When VNbCB (space group R3m, rhombohedral) (+2% uniaxial strain along [0001]) is calculated with GGA-PBE, the volume per atom is 10.7 Å3/atom. When Gd₂RuAl (space group P6₃cm, hexagonal) is calculated with PBE+U, the unit-cell parameter a is 7.846 Å and the unit cell dimension c is 10.26 Å.